Simulation summary

With r2SCAN + Landauer transport, we obtain for the hydrogen-containing Σ = 7 (321)[-111] symmetrical tilt boundary in body-centred cubic Mo (interstitial segregant, 5.38 atoms/nm² of boundary) (remark: this method missed its lab check on pure metals' clean boundaries; may not be converged) an increase in resistance-area product over the clean boundary of 0.051 fΩ m², an area-normalized resistance of 0.817 fΩ m², an average probability of electron reflection of 49.4 % and a Landauer–Büttiker conductance per unit area of 0.6039 ×10¹⁵ S/m².